Crystal  Space group  Case  Theory  E_ads(S) from r2SCAN [eV]
Mo3Pd5  Pmm2  (102) surface, slab: large  r2SCAN  -2.903
fcc Cu  -  (111) face  r2SCAN  -1.236